Zn2HgTe3 (Cc, monoclinic), (010) face; r²SCAN+rVV10; γ_surf: 0.35 J/m^2
tetragonal Nb3Si, (110) face; DFT (r2SCAN); γ_surf: 2.19 J/m^2
Fe4GdB (P6/mmm, hexagonal), (11-23) face; DFT (r2SCAN); γ_surf: 2.29 J/m^2
SrNd2Al2O7 (I4/mmm), (001) surface; r²SCAN+rVV10; γ_surf: 1.46 J/m^2
RbCO2N4 (C2/c, monoclinic), (021) face; DFT (r2SCAN); γ_surf: 0.17 J/m^2
Sc5O7 (C2/m, monoclinic), (31-1) face; DFT (r2SCAN); γ_surf: 1.30 J/m^2
rock-salt YAs (Fm-3m), (100) surface; DFT (r2SCAN); γ_surf: 0.74 J/m^2
Dy5P4S (I4/m), (001) surface; DFT (r2SCAN); γ_surf: 0.82 J/m^2